Calculated properties

Formula & Case & Theory & Remark & Isotropic ¹⁷⁷Hf hyperfine coupling a [MHz] & Axial ¹⁷⁷Hf hyperfine coupling b (A∥ = a + 2b) [MHz] \\
\hline
m-HfO$_{2}$ & C–C defect pair (C$_{O}$–C$_{O}$), charge +1, spin 1/2, on the O site with 3 Hf at a mean 2.08 Å and the O site with 3 Hf at a mean 2.08 Å, about C1 symmetry, nucleus: Hf with 6 O at 2.05 to 2.21 Å and 1 C at 2.36 Å, 2.36 Å from the atom with the most spin & r2SCAN on HSE06 geometries & hardly checked against measurements for such a metal; the orbital term is left out, and may be large; the isotropic part lacks core polarization & -14.6 & 1.96 \\